Calculated properties

RPBE run on Ta substituted for Si at the (131) twin boundary in TiSi₂ (C54 structure), 1.37 solute atoms per nm², with a the shortest axis and c the longest (remark: not checked against measurements) finished: energy of segregation from the same kind of site in bulk TiSi₂ to the most stable site (negative if bound) = -0.95 eV